Calculations on AgZnIn [P3m1] with r²SCAN yield a width of hyperbolic range of 0.00 eV and a mean interband ε2 from 800 to 2500 nm of 42.

With r²SCAN, we obtain for Er5Pt3 [P63/mcm] a width of hyperbolic range of 0.00 eV and a mean interband ε2 from 800 to 2500 nm of 44.

Calculations on LaMnAgGe2 [I-4m2] with r²SCAN yield a width of hyperbolic range of 0.00 eV and a mean interband ε2 from 800 to 2500 nm of 24.

With r²SCAN, we obtain for BaPd2Al3 [Cmcm] a width of hyperbolic range of 0.00 eV and a mean interband ε2 from 800 to 2500 nm of 36.

With r²SCAN, we obtain for CaY4Rh5 [P4/mmm] a width of hyperbolic range of 0.00 eV and a mean interband ε2 from 800 to 2500 nm of 30.

With r²SCAN, we obtain for La2ZnAl [Pmm2] a width of hyperbolic range of 0.00 eV and a mean interband ε2 from 800 to 2500 nm of 41.

Calculations on BaMg5Au3 [Cmcm] with r²SCAN yield a width of hyperbolic range of 0.00 eV and a mean interband ε2 from 800 to 2500 nm of 38.

Calculations on Y2PdZn3 [Pmm2] with r²SCAN yield a width of hyperbolic range of 0.00 eV and a mean interband ε2 from 800 to 2500 nm of 46.

Calculations on In6SnBi4 [P-6m2] with r2SCAN+rVV10 yield a width of hyperbolic range of 0.00 eV and a mean interband ε2 from 800 to 2500 nm of 103.

With r2SCAN+rVV10, we obtain for Cu7As [Pmmn] a width of hyperbolic range of 0.00 eV and a mean interband ε2 from 800 to 2500 nm of 50.

Calculations on Hf2AuIn [P4/mmm] with r²SCAN yield a width of hyperbolic range of 0.00 eV and a mean interband ε2 from 800 to 2500 nm of 38.

With r²SCAN, we obtain for Zr6FeSi2 [P-62m] a width of hyperbolic range of 0.00 eV and a mean interband ε2 from 800 to 2500 nm of 44.

Calculations on YbPdGe2 [Immm] with r²SCAN yield a width of hyperbolic range of 0.00 eV and a mean interband ε2 from 800 to 2500 nm of 41.

Calculations on Y3ScIn12 [P4/mmm] with r²SCAN yield a width of hyperbolic range of 0.00 eV and a mean interband ε2 from 800 to 2500 nm of 35.

Calculations on Fe4Rh5 [I4/mmm] with r²SCAN yield a width of hyperbolic range of 0.00 eV and a mean interband ε2 from 800 to 2500 nm of 63.

Calculations on CaMgBi [I4/mmm] with r2SCAN+rVV10 yield a width of hyperbolic range of 0.00 eV and a mean interband ε2 from 800 to 2500 nm of 6.6.